DFT-PBEsol run on InAlN2 [P3m1] (remark: doubtful: it includes the strain energy of another functional's geometry) finished: formation enthalpy = -0.66 eV per atom